Computed values

Task: estimate the optB86b-vdW result for parallel-stacked bilayer MoSe$_{2}$ in AbA AbA registry (biaxial strain ε = +1%, site order: bottom to top, uppercase = anion) (remark: not checked against measurements; sensitive to the choice of valence shells).
Answer: stacking energy relative to AbA BcB 77.85 meV per unit cell and d$_{int}$ (distance between the layers' facing atomic planes) 3.794 angstrom

Task: estimate the DFT-LDA result for a parallel bilayer of H-MoTe2 midway between AbA BcB and AbA CaC stacking (biaxial strain ε = -2%, site order: bottom to top, uppercase = anion) (remark: not checked against measurements).
Answer: stacking energy relative to AbA BcB 23.00 meV per unit cell and d$_{int}$ (distance between the layers' facing atomic planes) 3.567 angstrom

Q: What does HSE06-D3(BJ) on r2SCAN+rVV10 geometries give for parallel-stacked bilayer MoS$_{2}$ in AbA AbA registry (anion positions in capital letters, lowest atomic plane first) (remark: not checked against measurements; sensitive to the layer spacing, which this method didn't relax)?
A: The stacking energy relative to AbA BcB is 116.19 meV per unit cell.

Q: What does DFT-LDA give for a bilayer of H-WSTe (S-W-Te from the bottom) on MoSe2 midway between AbA BcB and AbA CaC stacking (bottom-up stacking notation, uppercase anions, strained into a commensurate 1×1 cell) (remark: not checked against measurements)?
A: The stacking energy relative to AbA BcB is 25.66 meV per unit cell, the d$_{int}$ (distance between the layers' facing atomic planes) is 3.068 angstrom and the ΔV (top vacuum − bottom vacuum) is 1338.6 mV.

Q: What does r2SCAN+rVV10 give for a bilayer of WSSe (Se-W-S from the bottom) on MoSSe (Se-Mo-S from the bottom) in AbA AbA stacking (bottom-up stacking notation, uppercase anions, strained into a commensurate 1×1 cell) (remark: not checked against measurements)?
A: The stacking energy relative to AbA BcB is 65.70 meV per unit cell, the d$_{int}$ (distance between the layers' facing atomic planes) is 3.783 angstrom and the ΔV (top vacuum − bottom vacuum) is -1390.0 mV.

Task: estimate the HSE06-D3(BJ) on r2SCAN+rVV10 geometries result for a MoSSe/MoSe$_{2}$ heterobilayer with AbA CaC stacking (MoSSe on top, Se-Mo-S from bottom to top) (bottom-up stacking notation, uppercase anions, strained into a commensurate 1×1 cell) (remark: not checked against measurements; sensitive to the layer spacing, which this method didn't relax).
Answer: stacking energy relative to AbA BcB -1.11 meV per unit cell

Q: What does DFT-LDA give for a bilayer of WSSe (S-W-Se from the bottom) on WSe2 in AbA AbA stacking (bottom-up stacking notation, uppercase anions, strained into a commensurate 1×1 cell) (remark: not checked against measurements)?
A: The stacking energy relative to AbA BcB is 74.64 meV per unit cell, the d$_{int}$ (distance between the layers' facing atomic planes) is 3.728 angstrom and the ΔV (top vacuum − bottom vacuum) is 636.6 mV.